Calculated properties

Compound & Case & Theory & Remark & Result \\
\hline
bare Cu(100) slab & Xe atom (bonded to Cu of the surface) of reacted XeF2 (split into Xe (on Cu) and 2 × F (on Cu)), coverage 0.99 per nm² & r2SCAN ΔSCF on r2SCAN+rVV10 geometries & not checked against measurements; other products may be lower & Xe 3d5/2 BE shift from Xe with 2 bonded F neighbors in XeF$_2$ vapor (WF of the adsorbate-free surface added) -4.86 eV; xenon 3d5/2 chemical shift (initial-state part, relative to xenon bonded to 2 F in XeF$_2$ vapour, after adding the work function of the surface without adsorbates) -2.75 eV; final-state (FS) term of the Xe 3d5/2 CLS (ref. Xe bound to 2 F in XeF$_2$ gas, adsorbate-free surface WF added) -2.11 eV \\
pristine (0001) facet of hexagonal-phase La$_2$O$_3$ & Xe atom (bonded to La of the surface) of reacted XeF2 (split into Xe (on La) and 2 × F (on La)), coverage 0.83 per nm² & PBEsol ΔSCF on r2SCAN+rVV10 geometries & not checked against measurements; other products may be lower; a little less sure, as it converged slowly & ΔBE(Xe 3d5/2) vs. gas-phase XeF$_2$ (reference Xe bonded to 2 F) -3.53 eV \\